Calculated properties

chalcopyrite AgAlS2, Ti_Al defect, 1 in 8
functional: DFT-r2SCAN
cell spin magnetic moment: 0.999 μB
maximum site-projected spin moment: 0.858 μB

tetragonal Ba3Hf2O7 [#139], Lu_Hf defect, 1 in 4
functional: DFT-r2SCAN
remark: doubtful
cell spin magnetic moment: 0.986 μB

trigonal AlB2As3 [#156], Si_As defect (next to 3 Al and 1 B), 1 in 27
functional: DFT-HSE06
remark: doubtful
cell spin magnetic moment: 0.000 μB
maximum site-projected spin moment: 0.000 μB

rhombohedral BaSrBiSbO6 [#146], Pb_Bi defect, 1 in 4
functional: TM
remark: doubtful
cell spin magnetic moment: 0.480 μB
maximum site-projected spin moment: 0.117 μB

orthorhombic Na2NiFeF7 [#74], neutral Kr_i defect, 44-atom cell
functional: DFT-PBEsol
remark: not the ground state
cell spin magnetic moment: 28 μB
maximum site-projected spin moment: 3.977 μB

Mg2Si [Fm-3m], W substituting for Mg, 1 in 32
functional: DFT (LDA)
cell spin magnetic moment: 0.008 μB
maximum site-projected spin moment: 0.003 μB

orthorhombic ZnGeO3 [#62], Pd_Zn defect, 1 in 8
functional: DFT-r2SCAN
cell spin magnetic moment: 2 μB
maximum site-projected spin moment: 1.309 μB

rhombohedral ordered K0.8Na0.2At [#166], neutral V_At defect (site 2 of 3), 30-atom cell
functional: DFT-PBEsol
remark: doubtful: the moment doesn't fit the electron count, so bands are partly filled on this k-mesh
cell spin magnetic moment: 0.778 μB
maximum site-projected spin moment: 0.021 μB

trigonal TiMo2Se2Te4 [#156], Br_Te defect (site 2 of 4), 1 in 16
functional: r²SCAN+rVV10
cell spin magnetic moment: 1 μB
maximum site-projected spin moment: 0.171 μB

Ca2SeTe [P4/mmm], As substituting for Se, 25% As
functional: DFT-PBEsol
remark: doubtful: the cell isn't fully relaxed
cell spin magnetic moment: 0.000 μB
maximum site-projected spin moment: 0.000 μB

tetragonal Rb2SiH5F [#107], neutral V_F defect, 36-atom cell
functional: DFT-r2SCAN
cell spin magnetic moment: 1 μB
maximum site-projected spin moment: 0.105 μB

wurtzite CdSe [#186], W_Cd defect, 1 in 18
functional: DFT-PBEsol
remark: doubtful: the moment doesn't fit the electron count, so bands are partly filled on this k-mesh
cell spin magnetic moment: 1 μB
maximum site-projected spin moment: 0.591 μB

tetragonal HfO2 [#137], Re_Hf defect, 1 in 16
functional: DFT-r2SCAN
cell spin magnetic moment: 1 μB
maximum site-projected spin moment: 0.582 μB

orthorhombic NbVO5 [#62], Au_V defect, 1 in 4
functional: r²SCAN+D3(BJ)-ATM
remark: doubtful
cell spin magnetic moment: 0.500 μB
maximum site-projected spin moment: 0.601 μB

hexagonal Zn3STe2 [#186], neutral H_i defect, 36-atom cell
functional: DFT-r2SCAN
cell spin magnetic moment: 1 μB
maximum site-projected spin moment: 0.129 μB

spinel Mg2SiO4, Bi_Mg defect, 25% Bi
functional: PBEsol+D3(BJ)
remark: doubtful: the moment doesn't fit the electron count, so bands are partly filled on this k-mesh
cell spin magnetic moment: 0.782 μB
maximum site-projected spin moment: 0.332 μB